Simulation summary

V4Co5RhPt2 (Cm, #8)
functional: MACE-MPA-0 (machine-learned potential)
formation energy: -0.2 eV per atom

MgLa2GeO6 (R-3, #148), point defect Bi_Ge, substituted fraction x = 1/7
functional: r2SCAN
net spin moment of the cell: 1 μB
largest spin moment on one atom: 0.186 μB

Y3Pt2AuZn3 (P-62m), (10-10) surface, 18.9 Å film
functional: MACE-MPA-0 (machine-learned potential)
surface energy: 1.3 J/m²

zirconium tetrachloride (ZrCl4) (P2/c, #13)
functional: r2SCAN+D3(BJ)
theoretical band gap: 4.0 eV

Zr2S3(11-20) (R-3, #148), 9.2 Å thick
functional: HISS
work function: 4.7 eV

HfZr2Zn3 (P4/mmm, #123), neutral point defect V_Zr, calculated in a cell of 24 atoms
functional: HSE06
density of states within about 0.4 eV of the Fermi level: 0.512 states/eV per atom

Sc2TaNbGe2 (P-4m2)
functional: LDA
theoretical band gap: 0.0 eV

Cd2SSe (P-4m2), P substituting for Se, 1 in 8
functional: RS-DDH
remark: doubtful: the k-mesh, or the interpolation on it, may be too coarse
net spin moment of the cell: 1 μB
largest spin moment on one atom: 0.359 μB

MgSnPAs (I212121), Ge substituting for As, 1 in 8
functional: HISS
theoretical gap between filled and empty levels: 0.854 eV
net spin moment of the cell: 1 μB
largest spin moment on one atom: 0.354 μB

InSiTe3 (C2/m, #12), 2D sheet, thickness of 2 layers
functional: MACE-MPA-0+D3(BJ) (machine-learned potential)
cleavage energy: 0.4 J/m²

TaW2S4Te2 (Cm, #8)
functional: r2SCAN+D3(BJ)
mean distance from Te to its 3 nearest neighbours: 2.754 Å

Ni2Zn3Ge (Fd-3m, #227), point defect Mn_Ni, substituted fraction x = 1/8
functional: BEEF-vdW
density of states within about 0.4 eV of the Fermi level: 0.363 states/eV per atom
spin polarisation near the Fermi level: -5.90 %
net spin moment of the cell: 3.027 μB
largest spin moment on one atom: 2.530 μB